Simulation summary

Compound & Space group & System & measured & Functional & Remark & IP [eV] \\
\hline
β-GaSe & P63/mmc & two-dimensional structure, 4-layer & GaSe (phase not stated): ionisation energy = 5.4 eV & r2SCAN+D3(BJ) & - & 5.5 \\
SnGe2SeTe2(11-20) surface & P3m1 & 4.2 Å thick film & - & LDA & - & 4.8 \\
InAlAs2 & P3m1 & (11-20) surface, 10.4 Å film & - & LDA & - & 5.2 \\
HfS2 & - & two-dimensional structure & - & RPBE & - & 6.4 \\
MoSSe & Cm & two-dimensional structure, 1-layer & - & r2SCAN+D3(BJ) & doubtful & 5.6 \\
BP & - & thin (110)-oriented layer, with a thickness of about 11 Å & - & LDA & - & 5.7 \\
orthorhombic tridymite (SiO2) & C2221 & (110) surface, 4.4 Å film & SiO2 (amorphous): ionisation energy = 9.4 eV & BLYP & - & 8.2 \\
Hf2SeS3 & - & sheet & - & optB88-vdW & doubtful & 6.3 \\